Calculated properties

Within transition-state theory on optB88-vdW//r²SCAN+rVV10 (no better than guessing on published processes), the initial uptake of tetrakis(dimethylamido)hafnium after the inhibitor butylphosphonic acid (100 Pa; a full layer wherever it stays) on bare C54-TiSi2(001) versus amorphous HfO2 with 6.7 OH per nm² (precursor at 10 Pa) (remark: r2SCAN+rVV10 missed its lab check on sticking probabilities; first steps on ideal surfaces, not a film's selectivity; one patch of a glass that a learned potential made; the slab has a lower form; this approach missed its lab check on selectivity; uptake on HfO2 is rough; uptake on TiSi2(001) is rough) is found to have a log10 of the uptake rate on TiSi2(001) over that on HfO2 (150 °C) of 3.5 and a log10 of the uptake rate on TiSi2(001) over that on HfO2 (250 °C) of 3.0.